Computed values

tetragonal SiS₂ [No. 137], isolated sheet, 1 layer by RPBE+D3 -> CBM effective mass 0.29 m_0
RbKTc2O8 [I-4] by revPBE -> CBM effective mass 3.01 m_0
In2SeS [P-3m1] by LDA -> CBM effective mass 0.07 m_0
triclinic Al₂In₄As₅P [No. 1] by PBEsol (remark: doubtful: the gap is so narrow that the bands may be inverted) -> CBM effective mass 0.02 m_0
rhombohedral ordered In₀.₅Ga₀.₅S [No. 160], isolated sheet, 2 layers by LDA -> CBM effective mass 0.19 m_0
Cs2Au2I3Br3 [Fmm2] by PBE+D3(BJ) -> CBM effective mass 0.21 m_0
tellurite (TeO₂) by PBE+D3(BJ) -> CBM effective mass 0.51 m_0